1. bcc SF6: r²SCAN+D3(BJ) lowest optical phonon frequency at Γ (imaginary shown as negative) -31.87 1/cm